formula; case; theory; remark; result
CF₂ on an initially clean (110) surface of GaAs; not dissociated, surface concentration 0.74E14 cm-2; r2SCAN+rVV10; a bond of the surface opens; "deformation energy of the surface 1.29 eV; deformation energy of the adsorbate 0.21 eV; interaction energy of the deformed adsorbate and surface -2.81 eV; nonlocal dispersion term of the adsorption energy -0.16 eV; zero-point energy change on adsorption 0.08 eV; highest harmonic wavenumber of the adsorbate 1059 cm-1"
Si(nPr)Cl3 adsorbed on Co(0001), with a full layer of H in fcc hollows; not dissociated, surface concentration 1.19E14 cm-2; r2SCAN+rVV10; -; "deformation energy of the surface 0.00 eV; deformation energy of the adsorbate 0.02 eV; interaction energy of the deformed adsorbate and surface -0.59 eV; nonlocal dispersion term of the adsorption energy -0.49 eV"
GaCl₃ adsorbed at the bare (100) face of cubic TaN, distorted; not dissociated, surface concentration 0.65E14 cm-2; r2SCAN+rVV10; "partly dissociated, with a bond stretched by over 18%; the thin slab distorts; the surface is metastable, as it has a lower form; at best metastable, as a reacted form is lower in r2SCAN+rVV10"; "deformation energy of the surface 0.59 eV; deformation energy of the adsorbate 3.05 eV; interaction energy of the deformed adsorbate and surface -7.92 eV; nonlocal dispersion term of the adsorption energy -0.47 eV; zero-point energy change on adsorption 0.01 eV; highest harmonic wavenumber of the adsorbate 401 cm-1"
W(CO)₆ adsorption on Si(100)-2×1 with a single H on each atom of every dimer; not dissociated, surface concentration 0.85E14 cm-2; r2SCAN+rVV10; -; "deformation energy of the surface 0.01 eV; deformation energy of the adsorbate 0.01 eV; interaction energy of the deformed adsorbate and surface -0.44 eV; nonlocal dispersion term of the adsorption energy -0.35 eV"
AlMe2(OiPr) adsorbed on bare monoclinic ZrO2(-111); not dissociated, surface concentration 0.75E14 cm-2; r2SCAN+rVV10; -; "deformation energy of the surface 0.52 eV; deformation energy of the adsorbate 0.78 eV; interaction energy of the deformed adsorbate and surface -4.67 eV; nonlocal dispersion term of the adsorption energy -0.63 eV"
octafluorocyclobutane adsorbed on bare bixbyite In2O3(111); not dissociated, surface concentration 0.56E14 cm-2; r2SCAN+rVV10; -; "deformation energy of the surface 0.00 eV; deformation energy of the adsorbate 0.03 eV; interaction energy of the deformed adsorbate and surface -0.66 eV; nonlocal dispersion term of the adsorption energy -0.39 eV"
HBr adsorbate on a hydroxylated monoclinic HfO₂(001) surface with a bridging OH coverage of 7.6 per nm²; not dissociated, surface concentration 0.95E14 cm-2; r2SCAN+rVV10; at best metastable, as a reacted form is lower in r2SCAN+rVV10; "deformation energy of the surface 0.07 eV; deformation energy of the adsorbate 0.01 eV; interaction energy of the deformed adsorbate and surface -0.48 eV; nonlocal dispersion term of the adsorption energy -0.15 eV; zero-point energy change on adsorption 0.05 eV; highest harmonic wavenumber of the adsorbate 2219 cm-1"
Si₂Cl₆ on an initially clean (110) surface of InP; not dissociated, surface concentration 0.68E14 cm-2; r2SCAN+rVV10; at best metastable, as a reacted form is lower in r2SCAN+rVV10; "deformation energy of the surface 0.61 eV; deformation energy of the adsorbate 2.57 eV; interaction energy of the deformed adsorbate and surface -4.32 eV; nonlocal dispersion term of the adsorption energy -0.63 eV"
SiH3(NEt2) adsorbed on bare C54-TiSi2(001); not dissociated, surface concentration 0.64E14 cm-2; r2SCAN+rVV10; "the thin slab distorts; the surface is metastable, as it has a lower form; a bond of the surface opens"; "deformation energy of the surface 0.29 eV; deformation energy of the adsorbate 3.14 eV; interaction energy of the deformed adsorbate and surface -5.06 eV; nonlocal dispersion term of the adsorption energy -0.51 eV"
NO adsorbate on a clean TiO₂(101) substrate (anatase phase); not dissociated, surface concentration 0.86E14 cm-2; r2SCAN+rVV10; -; "deformation energy of the surface 0.04 eV; deformation energy of the adsorbate 0.00 eV; interaction energy of the deformed adsorbate and surface -0.51 eV; nonlocal dispersion term of the adsorption energy -0.13 eV; zero-point energy change on adsorption 0.04 eV; highest harmonic wavenumber of the adsorbate 1975 cm-1"
EtOH adsorbed on bare Cu2O(111); not dissociated, surface concentration 0.81E14 cm-2; r2SCAN+rVV10; -; "deformation energy of the surface 0.42 eV; deformation energy of the adsorbate 0.05 eV; interaction energy of the deformed adsorbate and surface -1.79 eV; nonlocal dispersion term of the adsorption energy -0.26 eV"
Pt(MeCp)Me3 adsorbed on amorphous Si3N4 with 4.3 NH2 and 4.3 NH per nm²; not dissociated, surface concentration 0.86E14 cm-2; r2SCAN+rVV10; "one small patch, and a learned potential made the glass; the surface is metastable, as it has a lower form"; "deformation energy of the surface 0.02 eV; deformation energy of the adsorbate 0.03 eV; interaction energy of the deformed adsorbate and surface -0.82 eV; nonlocal dispersion term of the adsorption energy -0.50 eV"
TiI₄/fluorinated α-Al₂O₃(0001) (15.3 bridging F nm⁻²); not dissociated, surface concentration 0.73E14 cm-2; r2SCAN+rVV10; -; "deformation energy of the surface 0.00 eV; deformation energy of the adsorbate 0.00 eV; interaction energy of the deformed adsorbate and surface -0.45 eV; nonlocal dispersion term of the adsorption energy -0.38 eV; zero-point energy change on adsorption 0.01 eV; highest harmonic wavenumber of the adsorbate 330 cm-1"
CoCp(CO)2 adsorbed on amorphous SiO2 with 4.1 Si-CH3 per nm²; not dissociated, surface concentration 0.69E14 cm-2; r2SCAN+rVV10; one small patch, and a learned potential made the glass; "deformation energy of the surface 0.07 eV; deformation energy of the adsorbate 0.01 eV; interaction energy of the deformed adsorbate and surface -0.74 eV; nonlocal dispersion term of the adsorption energy -0.56 eV"
Cr(CO)₆ on clean NiSi(010) (Pnma setting, b the shortest axis); not dissociated, surface concentration 0.89E14 cm-2; r2SCAN+rVV10; "the thin slab distorts; the surface is metastable, as it has a lower form; at best metastable, as a reacted form is lower in r2SCAN+rVV10"; "deformation energy of the surface 0.41 eV; deformation energy of the adsorbate 3.52 eV; interaction energy of the deformed adsorbate and surface -4.97 eV; nonlocal dispersion term of the adsorption energy -0.67 eV"
Cr(CO)6 adsorbed on a free monolayer of MoS2; coverage 0.72 per nm², intact; r2SCAN+rVV10; -; "deformation energy of the surface 0.00 eV; deformation energy of the adsorbate 0.00 eV; interaction energy of the deformed adsorbate and surface -0.35 eV; nonlocal dispersion term of the adsorption energy -0.30 eV"